{"formula": "a single Pt adatom on Pd(100)", "xc": "PBEsol", "distance to the nearest Pd atom (at its lowest site) [Å]": 2.56, "height above the clean surface's outermost atom (at its lowest site) [Å]": 1.60, "Bader charge (at its lowest site) [e]": -0.17, "magnitude of its Hirshfeld spin moment (at its lowest site) [μB]": 0.00}